According to r2SCAN meta-GGA, an O atom (bonded to 2 In and 2 Zn; 3.35 Å from the defect) at an O vacancy (charge +2; the missing O was bonded to 1 Ga and 2 Zn; nearest metals Ga at 2.0 Å, Zn at 2.1 Å, Zn at 2.7 Å, Ga at 3.1 Å and Ga at 3.1 Å) in a-InGaZnO$_4$ model prepared by cooling at 3 K/ps (remark: such values missed their lab check; a learned potential made the glass; the structure isn't a minimum in HSE06; includes a lasting rearrangement of the glass) has a ¹⁷O quadrupole coupling constant (C_Q) of -2.36 MHz and an EFG asymmetry parameter η of 0.89.